First-principles data

TiAuAl (F-43m) was studied in r2SCAN, where its distance to the next valence band equals 0.00 eV.

KAuH2 (Pnma, no. 62) was studied in r2SCAN, where its distance to the next valence band equals 0.00 eV.

Tl3PbIn3Br8 (R-3m, no. 166) was studied in r2SCAN+rVV10, where its distance to the next valence band equals 0.00 eV.

Sr2BiInO6 (P2_1/c, no. 14) was studied in r2SCAN, where its distance to the next valence band equals 0.00 eV.

Li2Zn(CO3)2 (R-3, no. 148) was studied in r2SCAN, where its distance to the next valence band equals 0.13 eV.

C6H4N6O8Pb3 (C2/c, no. 15) was studied in r2SCAN+rVV10, where its distance to the next valence band equals 0.00 eV.

Cs2SnGeI6 (Fm-3m) was studied in r2SCAN+rVV10, where its distance to the next valence band equals 1.69 eV.

Within r2SCAN, cubic perovskite SrSiO3 is found to have a distance to the next valence band of 0.00 eV.

Y(SH)S (P21/m) was studied in r2SCAN, where its distance to the next valence band equals 0.11 eV.

K3AlTe3 (P21/c) was studied in r2SCAN+rVV10, where its distance to the next valence band equals 0.00 eV.

C14H13N5O2S (P-1, no. 2) was studied in r2SCAN+rVV10, where its distance to the next valence band equals 0.01 eV.

Within r2SCAN, NaHF2 (Pnnm, no. 58) is found to have a distance to the next valence band of 0.00 eV.

Sn(AsO4)(OH) (P-1, no. 2) was studied in r2SCAN, where its distance to the next valence band equals 0.23 eV.

NaLi2AsI6 (R3, no. 146) was studied in r2SCAN+rVV10, where its distance to the next valence band equals 0.07 eV.

Within r2SCAN, Sr2Cu2HfSe5 (C2/m, no. 12) is found to have a distance to the next valence band of 0.03 eV.

DyTlPo2 (R-3m, no. 166) was studied in r2SCAN+rVV10, where its distance to the next valence band equals 0.77 eV.

Within r2SCAN+rVV10, C13H17ClN2O (P-1) is found to have a distance to the next valence band of 0.06 eV.

KNaAg2I4 (I222, no. 23) was studied in r2SCAN+rVV10, where its distance to the next valence band equals 0.92 eV.

Within r2SCAN, AcGaAlH (P3m1, no. 156) is found to have a distance to the next valence band of 0.00 eV.

Cu2Mg3Si4O14 (C2/c) was studied in r2SCAN, where its distance to the next valence band equals 0.05 eV.

Within r2SCAN+rVV10, C19H17NO3 (P-1, no. 2) is found to have a distance to the next valence band of 0.07 eV.

Within r2SCAN, normal spinel Li2ZnCl4 is found to have a distance to the next valence band of 0.00 eV.

Mg2TeS4 (Fdd2, no. 43) was studied in r2SCAN, where its distance to the next valence band equals 0.68 eV.

Within r2SCAN, YAlCO (P63mc) is found to have a distance to the next valence band of 0.00 eV.